DFT results

According to rev-vdW-DF2 on r2SCAN+rVV10 geometries, the reaction Si-O + HF → Si-F + H-O of one molecule with one Si-O bond in amorphous phase of MgSiO$_{3}$ (one site chosen for a low-lying TS, bond length 1.59 Å, attacked Si neighbors: 4 O, leaving O neighbors: 1 Si + 2 Mg, angles to the bond: 90°, 135°) (remark: barely checked against measurements; a learned potential made the glass; other bonds change too; probably about 0.2 eV too low, to judge by coupled cluster on molecules; the search is unsure in glasses with a metal; the highest of 2 saddles; the attacked bond doesn't fully break; counted from a lower form of the glass) has an E$_{TS}$ (vs. free gas + empty glass) of -0.17 eV.
At the r2SCAN+rVV10 level, the reaction O-H* + Hf(NMe2)4 → O-Hf(NMe2)3* + HNMe2 (Hf(NMe2)4 = tetrakis(dimethylamido)hafnium) at a full inhibitor layer of (dimethylamino)trimethylsilane (bound by SiMe3(NMe2) + H* → SiC3H9* + C2H7N; 2.0 per nm²) on beta-Si$_{3}$N$_{4}$ (0001) with 6.0 OH and 6.0 NH groups per nm² (1.50 nm² supercell) (remark: not checked against measurements; from a constrained structure, not a true saddle; the slab has a lower form) shows a TS energy relative to separated reactants of 0.62 eV, a transition-state energy relative to the adsorbed state of 1.18 eV and a transition-state energy difference between the inhibited and uninhibited surfaces (inhibited − uninhibited, each at its best site) of 1.58 eV.
According to rev-vdW-DF2//r2SCAN+rVV10, the reaction Mo(CO)6 → Mo(CO)5* + CO* at a full inhibitor layer of aniline (bound by aniline → C6H6N* + ½ H2; 2.6 per nm²) on bare Mo(110) slab (1.54 nm² supercell) (remark: not checked against measurements) has a TS energy relative to separated reactants of 1.05 eV, a transition-state energy relative to the adsorbed state of 1.47 eV, a transition-state energy difference between the inhibited and uninhibited surfaces (inhibited − uninhibited, each at its best site) of 5.67 eV and a reaction energy with the products still adsorbed, referenced to the separated reactants of -0.45 eV.
At the optB88-vdW//r2SCAN+rVV10 level, the reaction O-H* + Ta(NMe2)5 → O-Ta(NMe2)4* + HNMe2 (Ta(NMe2)5 = pentakis(dimethylamido)tantalum) at a full inhibitor layer of acetic acid (bound by AcOH + OH* → C2H3O2* + H2O; 0.7 per nm²) on methylated amorphous SiO$_{2}$ with 2.8 Si-CH$_{3}$/nm² and 1.4 OH/nm² (model of SiOCH) (1.45 nm² supercell) (remark: not checked against measurements; one patch of a glass that a learned potential made; the slab may have a lower form) shows a TS energy relative to separated reactants of -0.05 eV, a transition-state energy relative to the adsorbed state of 0.88 eV, a transition-state energy difference between the inhibited and uninhibited surfaces (inhibited − uninhibited, each at its best site) of 1.11 eV, a reaction energy with the products still adsorbed, referenced to the separated reactants of -1.29 eV and a ΔE, separated reactants → separated products of -1.01 eV.
At the optB88-vdW//r2SCAN+rVV10 level, the reaction RuO4 → RuO3* + O* at a full inhibitor layer of methanesulfonic acid (bound by MeSO3H → CH3SO3* + ½ H2; 5.4 per nm²), less one molecule per cell, on bare Cu(111) slab (1.48 nm² supercell) (remark: not checked against measurements; the inhibitors move aside, over an unknown barrier; the reference layer relaxed to a lower form) shows a TS energy relative to separated reactants of -0.15 eV, a transition-state energy relative to the adsorbed state of 1.29 eV, a transition-state energy difference between the inhibited and uninhibited surfaces (inhibited − uninhibited, each at its best site) of 1.75 eV and a reaction energy with the products still adsorbed, referenced to the separated reactants of -0.43 eV.
According to r2SCAN+rVV10, the reaction Hf(NMe2)4 → Hf(NMe2)3* + NMe2* (Hf(NMe2)4 = tetrakis(dimethylamido)hafnium) at a full inhibitor layer of bis(dimethylamino)dimethylsilane (bound by SiMe2(NMe2)2 → SiC6H17N2* + ½ H2; 1.9 per nm²) on bare Ru(0001) (1.57 nm² cell) (remark: not checked against measurements; from a constrained structure, not a true saddle; the inhibitors move aside, over an unknown barrier) has a TS energy relative to separated reactants of 1.80 eV, a transition-state energy relative to the adsorbed state of 2.54 eV and a transition-state energy difference between the inhibited and uninhibited surfaces (inhibited − uninhibited, each at its best site) of 5.00 eV.
According to r2SCAN+rVV10, the reaction [C6H6N]* + Ru(EtCp)2 → EtCp* + [C6H6N]Ru(EtCp) (Ru(EtCp)2 = bis(ethylcyclopentadienyl)ruthenium) at a full inhibitor layer of aniline (bound by aniline + OH* → C6H6N* + H2O; 4.2 per nm²) on amorphous HfO$_{2}$ with 6.7×10¹⁴ OH/cm² (1.19 nm² supercell) (remark: not checked against measurements; from a constrained structure, not a true saddle; one patch of a glass that a learned potential made) has a TS energy relative to separated reactants of 5.01 eV and a transition-state energy relative to the adsorbed state of 5.79 eV.
According to r2SCAN+rVV10, the reaction MoCl5 → MoCl4* + Cl* at a full inhibitor layer of aniline (bound by aniline + OH* → C6H6N* + H2O; 3.9 per nm²), less one molecule per cell, on amorphous Ta$_{2}$O$_{5}$ with 4.7×10¹⁴ OH/cm² (1.27 nm² supercell) (remark: not checked against measurements; an unconfirmed saddle; one patch of a glass that a learned potential made; the slab has a lower form) has a TS energy relative to separated reactants of -0.42 eV.
At the rev-vdW-DF2//r2SCAN+rVV10 level, the reaction Hf(NEtMe)4 → Hf(NEtMe)3* + NEtMe* (Hf(NEtMe)4 = tetrakis(ethylmethylamido)hafnium) on bare amorphous Al2O3 (1.11 nm² cell) (remark: r2SCAN+rVV10 missed its lab check on barriers; an unconfirmed saddle; crowded by its periodic images; one patch of a glass that a learned potential made) shows a TS energy relative to separated reactants of -3.00 eV.
According to optB88-vdW//r2SCAN+rVV10, the reaction O-H* + Hf(NMe2)4 → O-Hf(NMe2)3* + HNMe2 (Hf(NMe2)4 = tetrakis(dimethylamido)hafnium) on hydroxylated monoclinic ZrO$_{2}$(-111) with 4.5 bridging OH nm⁻² (1.33 nm² supercell) (remark: r2SCAN+rVV10 missed its lab check on barriers) has a TS energy relative to separated reactants of -2.22 eV.
At the optB88-vdW//r2SCAN+rVV10 level, the reaction RuO4 → RuO3* + O* at a full inhibitor layer of N,N-dimethylaniline (bound by PhNMe2 → C8H10N* + ½ H2; 2.2 per nm²), less one molecule per cell, on bare TiN(100) slab (1.78 nm² supercell) (remark: not checked against measurements; from a constrained structure, not a true saddle; its electronic state is in doubt) shows a TS energy relative to separated reactants of -7.67 eV and a transition-state energy difference between the inhibited and uninhibited surfaces (inhibited − uninhibited, each at its best site) of -1.60 eV.
At the optB88-vdW//r2SCAN+rVV10 level, the reaction Ru(tmm)(CO)3 → Ru(CO)3* + tmm* (Ru(tmm)(CO)3 = tricarbonyl(trimethylenemethane)ruthenium) on bare W(110) (1.13 nm² cell) (remark: r2SCAN+rVV10 missed its lab check on barriers; a higher saddle may lie on the way) shows a TS energy relative to separated reactants of -4.02 eV.